reaction Pt(CH3)3(Cp)* → Pt(CH3)2(Cp)* + CH3* on Si-terminated PtSi(011) (axes b < a < c) precovered with 5.7 I per nm², 1.58 nm² cell; rev-vdW-DF2 (remark: the surface itself rearranges); Pt–C distance in the transition state, breaking bond 2.33 Å; ν$_{imag}$ of the transition state (magnitude, slab frozen) 314 1/cm; net QTAIM charge on the adsorbate in the transition state 0.10 e; change in forward activation energy on including zero-point energy -0.03 eV
bare (101) surface of anatase TiO$_{2}$, C atom (in C4F6; bonded to F and 2 C; one of 2 alike) of reacted hexafluorobutadiene (rearranged), coverage 0.86 per nm²; PBEsol ΔSCF on r2SCAN+rVV10 geometries (remark: its lab check passed, but had no case like this; other products may be lower); BE(C 1s) relative to E$_{vac}$ of the surface prior to adsorption (single-line experimental calibration) 294.05 eV
Hf (hafnium) [P6$_{3}$/mmc, #194], in tension along [2-1-10], other stresses relaxed; DFT-r2SCAN (remark: this method missed its lab check); theoretical tensile strength, taken at the first true-stress peak 6.87 GPa; ideal strength normalized by Young's modulus 0.043
non-crystalline In-Zn oxide of metal composition In:Zn = 1:5, Zn atom (bonded to 4 O; 3.86 Å from the defect) at an O vacancy with one H 4.0 Å away (charge -1; as H on metal; the missing O was bonded to 4 Zn; the metals nearest to the vacant site are In at 1.9 Å, Zn at 2.0 Å, Zn at 2.0 Å, Zn at 2.0 Å and In at 3.2 Å); DFT-r2SCAN (remark: not checked against measurements; a learned potential made the glass; it may ionize in a larger cell; metals trap two of the electrons, and in HSE06 such forms are almost never as stable as charge +1; without the cell's charged background, about 0.2 eV higher per unit of positive charge; with the core hole its sign may differ); initial-state Zn 1s core-level shift (CLS) from the mean Zn binding energy in the defect-free film -0.07 eV; initial-state ΔBE(Zn 1s) vs. the same atom without the defect 0.23 eV